{"formula": "K5CmMo4O16", "sg": "P2/m", "xc": "r2SCAN", "electrons per atom (filled shells, K 3p)": 6.0, "band centre from the valence band top (filled shells, K 3p) [eV]": -11.56, "electrons per atom (filled shells, Cm 6d)": 1.1, "band centre from the valence band top (filled shells, Cm 6d) [eV]": -3.33, "electrons per atom (filled shells, Cm 5f)": 7.1, "band centre from the valence band top (filled shells, Cm 5f) [eV]": -0.75}
{"formula": "orthorhombic Ta₃Ni₄Si₄", "sg": "Immm, no. 71", "xc": "r2SCAN", "mean Bader charge (Ta) [e]": 1.27, "mean Bader charge (Ni) [e]": -0.62, "mean Bader charge (Si) [e]": -0.33}
{"formula": "cubic Fr₆BaF₈", "sg": "Fm3̄m, no. 225", "xc": "r2SCAN", "distance to the next valence band [eV]": 0.00}
{"formula": "tetragonal CsRbCaH₄", "sg": "I4mm, no. 107", "xc": "r2SCAN", "calculated least direct gap [eV]": 3.56}
{"formula": "monoclinic K₃USb₂Se₆", "sg": "C2/m, no. 12", "xc": "HSE06", "calculated band gap [eV]": 1.1}
{"formula": "Tb3Al", "sg": "Pm-3m", "xc": "r2SCAN", "wavelength (dip in reflectance) [nm]": 400, "reflectance (dip in reflectance) [%]": 43}
{"formula": "tetragonal La₂Pd₄Sn₃Bi", "sg": "P4̄m2, no. 115", "xc": "r2SCAN", "resistivity times mean free path along worst axis [×10⁻¹⁶ Ω m²]": 28.9}
{"formula": "C11H8Fe2O8S3", "sg": "P-1", "xc": "r2SCAN+rVV10", "mean Bader charge (Fe) [e]": 0.81, "mean Bader charge (H) [e]": 0.08, "mean Bader charge (C) [e]": 0.65, "mean Bader charge (O) [e]": -1.19, "mean Bader charge (S) [e]": 0.06}
{"formula": "Sc3PS2", "sg": "Immm", "xc": "r2SCAN", "interband ε2 (3 eV)": 4.4, "interband ε2 (5 eV)": 6.8}
{"formula": "cubic Pr₂Pd₂O₇", "sg": "Fd3̄m, no. 227", "xc": "HSE06", "remark": "4f levels left out", "calculated least direct gap [eV]": 2.62}
{"formula": "monoclinic K₂BaZn₂Se₄", "sg": "C2/m, no. 12", "xc": "r2SCAN+rVV10 shifted to the HSE06 gap", "refractive index at 589 nm (at 17° from c)": 2.22, "refractive index at 589 nm (along b)": 2.28, "refractive index at 589 nm (at 12° from a)": 2.28}
{"formula": "monoclinic Na₂SrP₂S₆·8H₂O", "sg": "C2/c, no. 15", "xc": "r2SCAN+rVV10", "formation energy [eV/atom]": -1.1}
{"formula": "hexagonal Zr₃NiRhPtAl₃", "sg": "P6̄, no. 174", "xc": "r2SCAN", "states at the Fermi level per eV per atom of its element (Zr 4d)": 0.57, "states at the Fermi level per eV per atom of its element (Ni 3d)": 0.30, "states at the Fermi level per eV per atom of its element (Rh 4d)": 0.32, "states at the Fermi level per eV per atom of its element (Pt 5d)": 0.23, "states at the Fermi level per eV per atom of its element (Al 3p)": 0.31}
{"formula": "orthorhombic Y₂NiPd", "sg": "Pmc2₁, no. 26", "xc": "r2SCAN", "volume [Å³/atom]": 21}
{"formula": "tetragonal MnCo₂CuN", "sg": "P4/mmm, no. 123", "xc": "r2SCAN", "electrons per atom (filled shells, N 2p)": 4.4, "band centre from the Fermi level (filled shells, N 2p) [eV]": -6.78}
{"formula": "hexagonal SrNiPt", "sg": "P6₃/mmc, no. 194", "xc": "r2SCAN", "resistivity times mean free path along worst axis [×10⁻¹⁶ Ω m²]": 82.3}
{"formula": "monoclinic Cu₂CdSnSeS₃", "sg": "Cm, no. 8", "xc": "r2SCAN", "shear modulus [GPa]": 24.6, "Young's modulus [GPa]": 65.8, "Poisson ratio": 0.34, "density [g/cm³]": 5.04, "hydrostatic bulk modulus [GPa]": 68.7, "universal anisotropy index": 0.96}
{"formula": "orthorhombic GdC₆N₉", "sg": "Cmcm, no. 63", "xc": "r2SCAN", "field gradient Vzz (Gd) [×10²¹ V/m²]": -15.6, "field gradient's asymmetry (Gd)": 0.16, "quadrupole coupling size (Gd) [MHz]": 479, "highest NQR line (Gd) [MHz]": 240}
{"formula": "monoclinic NaCa₂CrCl₈", "sg": "P2/m, no. 10", "xc": "HSE06", "sizes of the largest moments within atomic spheres (Cr) [μB]": 2.77}
{"formula": "Co2InBr8", "sg": "C2/m", "xc": "r2SCAN+U+rVV10", "electron density of states mass [m_e]": 5.8, "effective density of conduction states at 300 K [per cm³]": 3.5e+20, "distance to the next conduction band of its spin [eV]": 2.24, "hole mass [m_e]": 1.7, "hole density of states mass [m_e]": 3.5, "effective density of valence states at 300 K [per cm³]": 1.6e+20}
{"formula": "orthorhombic Nb₂Rh₃Ir₃", "sg": "Pmmm, no. 47", "xc": "r2SCAN", "resistivity times mean free path along worst axis [×10⁻¹⁶ Ω m²]": 13.4}
{"formula": "CaY2Au3", "sg": "P4/mmm", "xc": "r2SCAN", "interband ε2 (3 eV)": 7.0, "interband ε2 (5 eV)": 6.2}
{"formula": "monoclinic RaSrCuO₃", "sg": "C2/m, no. 12", "xc": "r2SCAN", "sizes of spin moments (with spin-orbit coupling, Cu) [μB]": 0.43}
{"formula": "tetragonal CaAu₂Si₂", "sg": "I4/mmm, no. 139", "xc": "r2SCAN", "field gradient Vzz (Ca) [×10²¹ V/m²]": -0.02, "field gradient Vzz (Si) [×10²¹ V/m²]": -0.75, "field gradient's asymmetry (Si)": 0.00}